1. low-density a-InGaZnO4 model with ρ = 4.75 g·cm⁻³, Ga atom (bonded to 4 O; 3.99 Å from the defect) at interstitial H (charge +1; as a hydroxyl; nearest metals Ga at 2.4 Å, Ga at 2.6 Å, Zn at 2.7 Å, Zn at 2.9 Å and In at 3.2 Å): r²SCAN (remark: such values missed their lab check; a learned potential made the glass; the sign means little, as η is near 1) nuclear quadrupole coupling constant C_Q of ⁷¹Ga 13.6 MHz, EFG asymmetry parameter η 0.98